First-principles data

We ran LDA (VWN) on fluorite CdF2 (Fm-3m) and found that its harmonic mean of the directional hole effective masses is 2.740 m₀. When zinc-blende AlAs (F-43m) (-3.6% uniaxial strain along [110], other dimensions held) is calculated with PBEsol, the harmonic mean of the directional hole effective masses is 0.248 m₀, the total energy per atom referenced to zero strain is 13.00 meV atom⁻¹ and the σ_uniaxial (tensile > 0) is -5.146 GPa. We ran PBE on InGaN2 (P-4m2) and found that its harmonic mean of the directional hole effective masses is 0.127 m₀. We ran PBEsol on CsRbH2 (P4/mmm) and found that its harmonic mean of the directional hole effective masses is 0.642 m₀, its G_Hill is 8.12 GPa, its isotropic Young's modulus in the Voigt–Reuss–Hill (VRH) scheme is 19.63 GPa, its maximum zone-centre phonon frequency ω_max of the modelled cell is 569.4 cm-1, its energy of mixing ΔE_mix (reference states: CsH and RbH, both in space group Fm-3m) is 11.35 meV atom⁻¹ and its Poisson's ratio (Voigt–Reuss–Hill average) is 0.210. When CdTe is calculated with r²SCAN, the harmonic mean of the directional hole effective masses is 0.206 m₀. Experiment gives CdTe (F-43m) a hole mass of 0.75 m_e (zincblende). We ran r²SCAN on SrMg2N2 (P-3m1) (on the lattice of CaMg2N2) and found that its harmonic mean of the directional hole effective masses is 0.532 m₀. When berndtite (SnS2) (P-3m1) (-3% biaxial strain in the (0001) plane) is calculated with LDA (VWN), the harmonic mean of the directional hole effective masses is 0.507 m₀. When rock-salt LiCl (Fm-3m) (+1.2% biaxial strain in the (001) plane) is calculated with LDA (remark: doubtful), the harmonic mean of the directional hole effective masses is 1.097 m₀.